DFT results

Cr2Mn3Al in P4/mmm by DFT-PBEsol → bulk modulus B 252 GPa
irarsite (IrAsS) in P213, #198 by DFT-PBEsol → ε(0) 19.4